Crystal & Symmetry & Method & Net moment [μB per atom] \\
\hline
Ba7Ca2Mn3Cr2O20 & C2/m & r2SCAN+U & 0.00 \\
tetragonal Pd2SrF11 & I4/mcm, no. 140 & DFT-r2SCAN & 0.07 \\
orthorhombic PtCoMo2 & Pmm2, no. 25 & DFT-r2SCAN & 0.00 \\
TlPu2O6 & P-31m & DFT-r2SCAN & 0.78 \\